Calculated properties

Cd4MgZnSe4Te2 [Pmm2], P = 3 GPa; PBEsol; bulk modulus K 62 GPa
In3Ag2Co2Sb3 [P3m1], P = 8 GPa; PET-OMAD-S (machine-learned potential); V/N 19.1 Å^3/atom
Sc3CoPb3Ge2 [P-62m], constrained to the Sc3CoGa3Ge2 lattice; PBEsol; electronic DOS in a window of about ±0.2 eV centered on the Fermi energy 0.570 states/eV per atom; c11 208.8 GPa; c12 339.3 GPa; c13 131.9 GPa; c33 244.2 GPa; c44 48.94 GPa
Zr2Au4Mg3 [P-3m1]; r2SCAN+SOC; electronic DOS in a window of about ±0.2 eV centered on the Fermi energy 0.448 states/eV per atom
Ba6Zn2HgIn3 [Immm], +4.5% shear strain between [010] and [100]; r2SCAN; average distance from each atom to its closest neighbor 3.552 Å; shortest In nearest-neighbour distance 3.561 Å; maximum first-shell bond length around indium 3.705 Å
TlIF6 [R-3m]; PET-MAD-S 1.6 (machine-learned potential); Voigt–Reuss–Hill shear modulus 6.77 GPa; E_VRH 18.00 GPa; c11 34.13 GPa; c12 13.72 GPa; c13 9.36 GPa; c33 27.93 GPa
K2TiBr4I2 [C2/m]; r2SCAN; ⟨d⟩ from the K site to its 12 NNs 3.839 Å
Bi2SbGaS6 [R3m]; r2SCAN+D3(BJ) (remark: doubtful); me* 0.33 m_0
alpha-GeS, +5.4% [100]/[010] shear strain; optB88-vdW (remark: doubtful: the differences between the cells may be largely numerical noise or rounding); me* 0.29 m_0
BiVSe4 [C2/m], constrained to the BiTaSe4 lattice; PBEsol+DMFT; largest long-lived d-shell local moment in the paramagnetic state 0.706 μB; maximum equal-time d-shell moment 1.918 μB; quasi-particle mass in units of the bare band mass 1.291
Ti5Fe4Au [P4/mmm]; r2SCAN; D_calc 8.100 g/cm3; average distance from each atom to its closest neighbor 2.573 Å; cell length a 2.915 Å; c lattice constant 15.92 Å; ⟨d⟩ from the Au site to its 14 NNs 2.991 Å
C20H8N2S4 [P21], P = 4.5 GPa; PET-OMAD-S+D3(BJ) (machine-learned potential) (remark: without LO-TO splitting); highest phonon wavenumber at q = 0 (without LO–TO splitting) 3188 cm-1